Simulation summary

According to r²SCAN, Y2NiPt (P2_1/m) has an electric field gradient Vzz at Ni of -3.48 ×10²¹ V/m², a ηQ(Ni) of 0.58, a magnitude of the Ni quadrupole coupling constant of 13.6 MHz and a position of the highest-frequency peak in the nickel NQR spectrum of 7.19 MHz.
According to r²SCAN+rVV10 shifted to the HSE06 gap, FrTiPo2 (C2/c) has a calculated absorption onset relative to the band gap of 0.18 eV, a photon energy hν at the 10 per micron onset of direct absorption of 2.54 eV and a photovoltaic efficiency limit of a 0.5 μm film from direct optical transitions of 20.6 %.
According to HSE, ZrSb(PO4)3 (R3c) has a calculated Eg (direct) of 4.40 eV, a calculated Eg^SOC of 4.40 eV and a calculated spin-orbit-corrected direct band-gap energy of 4.40 eV.
According to r²SCAN, MgMo2Si2 (P4/mbm) has a real dielectric function ε1(633 nm) of 19 and an imaginary part of the dielectric function at 633 nm of 28.
At the r²SCAN level, PdPtAgAu (R3m) shows a ΔEf of -0.04 eV/atom.
At the r²SCAN level, CaCo2Ga2B (P4/mmm) shows a bulk modulus B0 of 116 GPa.
According to r²SCAN+rVV10, In5P3S3 (Pmm2) has a ΔEf of -0.50 eV/atom.
According to r²SCAN+rVV10, C10H17NO6 (P2_1) has a density of states effective mass for electrons of 16 mₑ, an effective density of states for electrons at T = 300 K of 1.6e+21 cm⁻³, an E_CB2 − E_CB1 of 0.00 eV, a hole effective mass of 16 mₑ, a mdh* of 8.5 mₑ and a valence-band effective DOS at 300 K of 6.2e+20 cm⁻³.
According to r²SCAN, NiPt3 (Pnma) has a ⟨q_Bader⟩(Ni) of 0.53 e and a ⟨q_Bader⟩(Pt) of -0.18 e.
According to r²SCAN, CsCaPdF6 (Imma) has a total magnetic moment per atom of 0.00 μ_B/atom.
At the r²SCAN level, ordered BaHf0.5Ti0.5N2 (P4mm) shows a ⟨q_Bader⟩(Ba) of 1.40 e, a ⟨q_Bader⟩(Hf) of 2.26 e, a ⟨q_Bader⟩(Ti) of 1.96 e and a ⟨q_Bader⟩(N) of -1.75 e.
According to r²SCAN, Ca3AgIn3Si2 (P-62m) has an electric field gradient Vzz at In of -7.43 ×10²¹ V/m², a ηQ(In) of 0.01, a magnitude of the In quadrupole coupling constant of 139 MHz, a position of the highest-frequency peak in the indium NQR spectrum of 23.1 MHz, an electric field gradient Vzz at Si of -4.78 ×10²¹ V/m² and a ηQ(Si) of 0.00.
At the r²SCAN level, MgPtAs (F-43m) shows a number of electrons in occupied 5d states per Pt atom of 9.2, a centroid of the occupied Pt 5d PDOS (EF = 0) of -3.41 eV, a number of electrons in occupied 4s states per As atom of 1.8, a centroid of the occupied As 4s PDOS (EF = 0) of -11.21 eV, a number of electrons in occupied 4p states per As atom of 3.9 and a centroid of the occupied As 4p PDOS (EF = 0) of -3.72 eV.
According to r²SCAN, HfZr3Cu2 (P4mm) has a number of electrons in occupied 5d states per Hf atom of 3.1, a centroid of the occupied Hf 5d PDOS (EF = 0) of -1.89 eV, a number of electrons in occupied 4d states per Zr atom of 3.2, a centroid of the occupied Zr 4d PDOS (EF = 0) of -1.70 eV, a number of electrons in occupied 3d states per Cu atom of 9.7 and a centroid of the occupied Cu 3d PDOS (EF = 0) of -3.51 eV.
According to r²SCAN, Pd7ZnSb2As2 (I4/mmm) has a Pd 4d projected DOS at the Fermi level (states/eV per Pd atom) of 0.22, a Zn 3d projected DOS at the Fermi level (states/eV per Zn atom) of 0.014, a Sb 5s projected DOS at the Fermi level (states/eV per Sb atom) of 0.067, a Sb 5p projected DOS at the Fermi level (states/eV per Sb atom) of 0.44, an As 4s projected DOS at the Fermi level (states/eV per As atom) of 0.024 and an As 4p projected DOS at the Fermi level (states/eV per As atom) of 0.48.
At the HSE level, InW4Se8 (F-43m) shows a maximum absolute local magnetic moment on W (atomic-sphere integration) of 0.18 μ_B.
At the r²SCAN level, HoMn2Ge2 (I4/mmm) shows a N(EF) of 0.50 per eV per atom.
According to r²SCAN, FeCo3Sb12 (R-3) (remark: metallic, and in good metals electrons carry most of the heat) has a B/G of 1.40, a longitudinal speed of sound of 4.79 km/s, a transverse sound velocity of 2.89 km/s, a Debye sound velocity vD of 3.20 km/s, a Debye temperature of 333 K and a minimum lattice thermal conductivity κ_min of 0.72 W m⁻¹ K⁻¹.
At the r²SCAN level, orthorhombic Fe3B (Pnma) shows a mean atomic volume of 9.9 Å³ per atom.
According to r²SCAN, Ca2LaCu4Si4 (Immm) has a number of electrons in occupied 3p states per Si atom of 3.5 and a centroid of the occupied Si 3p PDOS (EF = 0) of -2.70 eV.
At the r²SCAN+U level, HfVF6 (C2/m) shows an electron effective mass m* of 1.60 mₑ.
According to r²SCAN, CaGa4 (C2/m) has a real dielectric function ε1(633 nm) of 4.7 and an imaginary part of the dielectric function at 633 nm of 29.
According to r²SCAN, LaRh2GaSi (I4mm) has an optical absorption per unit volume of a small spherical particle in water between 400 and 700 nm of 18 μm²/μm³ and an optical absorption per unit volume of a small spherical particle in water between 700 and 1350 nm of 7.0 μm²/μm³.
According to r²SCAN+rVV10 shifted to the HSE06 gap, Cs2PuO5 (P4/mmm) has a calculated absorption onset relative to the band gap of 0.11 eV, a photon energy hν at the 10 per micron onset of direct absorption of 3.44 eV, an α_direct at λ = 589 nm of 0.00 per μm and a photovoltaic efficiency limit of a 0.5 μm film from direct optical transitions of 8.1 %.
According to r²SCAN+rVV10 shifted to the HSE06 gap, HfHCl3 (Ima2) has a long-wavelength refractive index of 1.67, an electronic part of the relative permittivity (εel) of 2.78, an index of refraction at 589 nm of 1.70, a static electronic birefringence of 0.134, a birefringence at 589 nm of 0.151 and a νd of 28.
At the r²SCAN level, Y2Ir2Al (Immm) shows a shortest Ir–Al bond length of 2.53 Å and a shortest Y–Ir bond length of 2.97 Å.
According to r²SCAN+rVV10, RbKPbBr4 (I4mm) has an electron mass m* in the basal (ab) plane of 0.23 mₑ and a c-axis electron effective mass of 8.5 mₑ.
At the r²SCAN+rVV10 shifted to the HSE06 gap level, VSbSe4 (C2/m) shows a nc(589 nm) of 1.92, a refractive index at 589 nm for light polarized along b of 2.83 and a refractive index n at 589 nm for polarisation normal to (100) of 2.94.
At the r²SCAN+rVV10 level, PbIn2GaBr5 (Cmc2_1) shows an E_above_hull of 106 meV/atom, a cohesive energy per atom of 2.82 eV/atom, a theoretical density of 5.15 g/cm3 and a ΔEf with SOC of -0.692 eV/atom.
At the r²SCAN+rVV10 level, CsRbVS3 (C2/m) shows a mean atomic volume of 31.1 Å³ per atom.
At the r²SCAN+rVV10 level, ordered CdSn0.5Si0.5As2 (I-42m) shows a ⟨q_Bader⟩(Cd) of 0.54 e, a ⟨q_Bader⟩(Sn) of 0.85 e, a ⟨q_Bader⟩(Si) of 1.29 e and a ⟨q_Bader⟩(As) of -0.81 e.
At the r²SCAN level, LaOBr (P4/nmm) shows an average volume of lanthanum atoms by Bader partitioning of 19.6 Å3, an average volume of oxygen atoms by Bader partitioning of 13.1 Å3 and an average volume of bromine atoms by Bader partitioning of 32.9 Å3.